Simulation summary

According to PBEsol, Ge: the Ge(001) surface with 1 O, 2 P and 2 H added, structure 4b2bb1 has an E − E_initial of -0.45 eV.
According to r2SCAN+rVV10, the (0 0 1) facet of triclinic Tl5GaS4 (P-1) has a semilocal ionization energy of 4.47 eV and a χ (semilocal DFT) of 3.19 eV.
At the r²SCAN level, rhombohedral Zr2Sn2C (R-3m) shows a cell volume per atom of 19.8 Å³ per atom.
According to HSE06, PbICl (P-3m1) has a calculated electronic band gap of 3.32 eV.
At the r²SCAN level, tetragonal Sr3O(CO4) (I4/mcm) shows a cell volume per atom of 12.9 Å³ per atom.
At the r²SCAN level, trigonal Hf5Sn3H8 (P-3m1) shows a ρ_calc of 10.21 g/cc, a decomposition energy ΔEd (compound minus competing phases) of 55 meV/atom, a crystal binding energy relative to isolated atoms of 4.16 eV per atom and a total DOS at the Fermi energy of 0.40 per eV per atom.
According to r2SCAN+rVV10, tetragonal AcAlN2 (I-42d) has a ρ_calc of 7.87 g/cc and a crystal binding energy relative to isolated atoms of 5.67 eV per atom.
At the HSE06 with PBE spin-orbit shift and PBE potential alignment level, a layer of In4PAs3 on −1%-strained AlGa3Sb4, starting with the cation plane (remark: positive if it keeps its carrier in the second material) shows a valence band offset of 0.590 eV and a CBM offset of -0.899 eV.